Calculated properties

- initially clean Si(100)-p(2×2) (asymmetric dimers) with 3.4 F/nm² added, recoil ejection of SiF from the surface, single trajectory, recoil energy 8.549 eV, whole SiF group kicked along the outward surface normal, 3 Si–Si bonds to the surface, group's Si atom 1.52 Å below the topmost atom, 1.18 nm² cell, 0 K: r2SCAN molecular dynamics kinetic energy of SiF along the surface normal at t = 108.12 fs 0.79 eV, kinetic energy of SiF along the surface normal at t = 137.54 fs 0.54 eV, kinetic energy of SiF along the surface normal at t = 176.77 fs 0.38 eV